When rock-salt ScBi (Fm-3m) (r2SCAN structure) is calculated with r2SCAN (remark: without dispersion, so weakly bound layers or chains may lie too far apart), the vF (Fermi-surface average) is 6.71 ×10⁵ m/s.
We ran r2SCAN on shandite-type Ni3In2S2 (DFT-r2SCAN optimised crystal structure) and found that its vF (Fermi-surface average) is 4.21 ×10⁵ m/s.
When h-ZrRuP (P-62m) (r2SCAN structure) is calculated with LAK, the vF (Fermi-surface average) is 2.76 ×10⁵ m/s.
We ran HSE06 on Ca2Pt2Ge (C2/c, No. 15) (r2SCAN-optimized geometry with lattice parameters b < c < a) and found that its vF (Fermi-surface average) is 6.17 ×10⁵ m/s.
When SrRu2P2 (I4/mmm) (r2SCAN structure) is calculated with PBEsol, the vF (Fermi-surface average) is 5.69 ×10⁵ m/s.
When CsAgCl3 (I4/mmm, No. 139) (DFT-r2SCAN optimised crystal structure) is calculated with LAK (remark: without dispersion, so weakly bound layers or chains may lie too far apart), the vF (Fermi-surface average) is 4.86 ×10⁵ m/s.
When TaPd2 (Immm, No. 71) (structure optimized with r2SCAN, axes chosen so that c > b > a) is calculated with PBEsol, the vF (Fermi-surface average) is 5.72 ×10⁵ m/s.
We ran PBEsol on AuAl (P21/m) (r2SCAN structure, axes b < a < c) and found that its vF (Fermi-surface average) is 11.3 ×10⁵ m/s.